Computed values

Nb₂Ti₂LaLi₃O₁₂ in R3, No. 146 by r2SCAN meta-GGA → cell volume per atom 10.8 A^3/atom
In₄Pt₃Pd in R3, No. 146 by r²SCAN+rVV10 → formation energy from the elements -0.56 eV/atom
FeNi₂S₃ in P6₃/mcm, No. 193 by r2SCAN meta-GGA → calculated band gap 0.43 eV
Zn₁₀Si₉As₄P₁₂Te₄ in I-4, No. 82 by r²SCANh → total (electronic + ionic) dielectric constant 11.2
Pd₂BeS₃ in I-4m2, No. 119 by r2SCAN meta-GGA → r2SCAN BTE mean free path Λ_50 at 50% thermal conductivity accumulation at 300 K 83.2 nm, lattice contribution to the thermal conductivity at 300 K (directional average, single isotope per element, r2SCAN + BTE) 28.13 W/(m K), fractional four-phonon contribution to the inverse lifetime of heat-carrying phonons at 300 K from Boltzmann transport theory at the r2SCAN level 9.6 %, r2SCAN isotope effect P = (κ_pure − κ_nat)/κ_nat on the lattice thermal conductivity at 300 K 10.7 %
Mg2TiB6 in Pbam, (011) surface by r2SCAN meta-GGA → surface energy γ 2.30 J/m^2
Sn₄₃Cs₆H₆ in R32, No. 155 by r2SCAN meta-GGA → formation energy from the elements -0.09 eV/atom
TiW7PdBi in P4/nmm by r²SCAN, with independent particles → extinction coefficient κ of the film at a wavelength of 365 nm 2.81, n (film, λ = 365 nm) 3.10
ZrTiIr4Zn2 in P4/mmm by r2SCAN meta-GGA → bulk modulus 233 GPa
Sn2SeS in Pmc21, temperature: 900, bands: hse06, carriers: electrons, doping: 19 by phonons at Γ and the response to a field (r²SCAN+rVV10) → relative permittivity ε_r (static, AMSET input) 30.0, effective polar optical phonon energy 25 meV
VO₂F in Cmc2₁, No. 36 by r²SCAN+U → ΔE vs. competing phases 57 meV atom⁻¹
cubic W₂ZrO₈ in P2₁3, No. 198 by r²SCAN, of the electrons alone, at long wavelengths → birefringence 0.000, optical index n 1.840